rev-vdW-DF2 run on Hf1 O2 Pb1 S1 (P4/mmm, #123), external pressure of 10 GPa (remark: doubtful) finished: hole mass (harmonic mean over directions) = 0.268 m_e
PBE+D3(BJ) run on Al6 S1 Se5 (Cm, #8) finished: hole mass (harmonic mean over directions) = 0.449 m_e
SCAN run on Cd1 La1 O4 Sc1 (I4mm, #107) finished: hole mass (harmonic mean over directions) = 1.157 m_e
rVV10 run on BiTeCl (P63mc), -0.75% uniaxial strain along [0001] finished: hole mass (harmonic mean over directions) = 0.636 m_e, energy relative to the unstrained cell = 0.122 meV/atom, uniaxial stress, positive in tension = -0.155 GPa
r2SCAN+D3(BJ) run on B3 In1 N4 (Imm2, #44) (remark: doubtful: the gap is so narrow that the bands may be inverted) finished: hole mass (harmonic mean over directions) = 0.551 m_e
r²SCAN run on Cd1 Se1 Te2 Zn2 (Cm, #8) finished: hole mass (harmonic mean over directions) = 0.243 m_e
GLLB-SC run on Ga1 P1 Se4 (I-4, #82), -3.6% biaxial strain in (001), no Poisson relaxation (remark: doubtful) finished: hole mass (harmonic mean over directions) = 0.662 m_e
DFT-LDA run on TiSiO4 (Cmmm) finished: hole mass (harmonic mean over directions) = 1.864 m_e
PBE+D3 run on As2 Hg1 Mg1 O7 (C2, #5) (remark: doubtful: the cell isn't fully relaxed) finished: hole mass (harmonic mean over directions) = 2.459 m_e
GGA-PBE run on Mg1 O2 Zn1 (P-4m2, #115), ε_biax = -1.2% in the (001) plane (remark: doubtful) finished: hole mass (harmonic mean over directions) = 0.755 m_e
r2SCAN+D3(BJ) run on 1T-HfS2 (P-3m1) finished: hole mass (harmonic mean over directions) = 0.780 m_e
DFT-LDA run on MoSeTe (P-6m2), +1.5% biaxial strain in the (0001) plane finished: hole mass (harmonic mean over directions) = 0.908 m_e
DFT-LDA run on Al2 Ga1 In1 P4 (R3m, #160), uniaxial ε_[0001] = +1.5%, ε⊥ = 0 finished: hole mass (harmonic mean over directions) = 0.329 m_e
vdW-DF-C09 run on indium(II) selenide, isolated sheet, ε_biax = +2.4% in plane (remark: doubtful) finished: hole mass (harmonic mean over directions) = 2.922 m_e
GGA-PBE run on Se2 Te3 Zn5 (R3m, #160) finished: hole mass (harmonic mean over directions) = 0.195 m_e
GGA-PBE run on Ge1 Se4 Sn1 (I-4, #82), +1.5% biaxial strain in (001), no Poisson relaxation finished: hole mass (harmonic mean over directions) = 0.536 m_e, energy relative to the unstrained cell = 0.834 meV/atom, mean in-plane stress, positive in tension = 0.319 GPa